First-principles data

We ran SevenNet-0 (machine-learned potential) on cubic CaMgPt4 [F-43m] (remark: without LO-TO splitting) and found that its ω_max(Γ) is 239 cm⁻¹.
We ran r2SCAN+D3(BJ) on triclinic C4Br4S3 [P-1] (+0.75% biaxial strain in the (010) plane) (remark: doubtful) and found that its harmonic average of the effective mass of holes over crystal directions is 2.797 m0.